{"formula": "Al7As3Sb4", "sg": "R3m", "xc": "r2SCAN", "energy of formation [eV/atom]": -0.37}
{"formula": "Hf₃Zr₃NiSb₂", "sg": "#189", "xc": "mBEEF", "remark": "doubtful: it includes the strain energy of another functional's geometry", "energy of formation [eV/atom]": -0.65}
{"formula": "Ti2IrSi2", "sg": "P4/mbm", "xc": "SevenNet-0 (machine-learned potential)", "energy of formation [eV/atom]": -0.92}
{"formula": "La₂Co₂CSi₂", "sg": "#12", "xc": "r2SCAN", "energy of formation [eV/atom]": -0.60}
{"formula": "Zr₅Sn₂C₃", "sg": "#166", "xc": "r²SCAN+SOC", "remark": "doubtful: it includes the strain energy of another functional's geometry", "energy of formation [eV/atom]": -0.97}
{"formula": "Ti₄S₂Se₅Te", "sg": "#156", "xc": "rev-vdW-DF2", "energy of formation [eV/atom]": -1.18}
{"formula": "Pb2CdZnSe4", "sg": "Pm", "xc": "SCAN+rVV10", "remark": "doubtful: it includes the strain energy of another functional's geometry", "energy of formation [eV/atom]": -0.51}
{"formula": "Y₂CBrCl", "sg": "#8", "case": "Cm order", "xc": "r²SCAN+D3(BJ)", "energy of formation [eV/atom]": -1.81}